r²SCAN-L gives FeCo2Al4 in I4/mmm a formation energy of -0.45 eV per atom.

HISS predicts that CrAlF₆ in No. 123 (P4/mmm atomic arrangement with 33% mixed pairs) (remark: doubtful: it includes the strain energy of another functional's geometry) has an energy relative to the Fm-3m order of 22.16 meV/atom.

MACE-MPA-0 (machine-learned potential) predicts that TaIr2 in Fd-3m (remark: without LO-TO splitting) has a highest zone-center phonon frequency of 287 cm⁻¹.

HISS predicts that HfTiNbSn in P4mm (+1.6% biaxial strain in the (001) plane, other dimensions held) has a density of states within about 0.2 eV of the Fermi level of 0.432 states/eV per atom, a mean Fermi velocity of 5.310 10⁵ m/s, an energy relative to the unstrained cell of 9.614 meV/atom and a mean in-plane stress, positive in tension of 4.708 GPa.